| crystal | case | functional | remark | vertical luminescence energy for conduction-band electron capture, initial defect charge +6 [eV] |
|---|---|---|---|---|
| monoclinic hafnium dioxide | Te_O, O site with 4 Hf ligands, mean bond length 2.20 Å, net spin moment 0 μB when the charge is +6 and 1 μB when it is +5 | r2SCAN meta-GGA | it has rearranged away from the named sites; one charge is never the lowest (negative U); an unsure charge correction; such energies were too low in their lab check | 1.70 |